formula; symmetry; system; theory; remark; highest-frequency Γ mode without LO–TO splitting [cm⁻¹]
tetragonal HfCo₂P₂; I4/mmm; -; DFT-PBEsol; without LO-TO splitting; 516
tetragonal MoRu₅Si₄; P4/mmm; -; MACE-MPA-0 (machine-learned potential); without LO-TO splitting; 415
orthorhombic HfZr₂N; Cmmm; -; DFT-PBEsol; without LO-TO splitting; 629
rhombohedral InGaTi₅Sb₇; R3m; -; PET-OMat-S (machine-learned potential); without LO-TO splitting; 257
tetragonal ZrAgGe; I4/mmm; -; PET-OMat-S (machine-learned potential); without LO-TO splitting; 212
trigonal Ca₃Al₃Sn₂SbO₁₄; P321; -; MACE-MPA-0 (machine-learned potential); without LO-TO splitting; 764
tetragonal Ta₅W₂; I4/mmm; -; PET-OMAD-S (machine-learned potential); without LO-TO splitting; 183
tetragonal Pt₆InSb; P4/mmm; -; PET-OMat-S (machine-learned potential); without LO-TO splitting; 165
tetragonal Pd₅Au; P4/mmm; -; PET-OMAD-S (machine-learned potential); without LO-TO splitting; 223
tetragonal Nb₃Pt₂; I4/mmm; -; DFT-PBEsol; without LO-TO splitting; 219
cubic Ba₃GeO₅; P4̄3m; -; DFT-PBEsol; without LO-TO splitting; 718
triclinic C₁₄N₂H₆SeS; P1; at a pressure of 1.5 GPa; r2SCAN+D3(BJ); without LO-TO splitting; 3235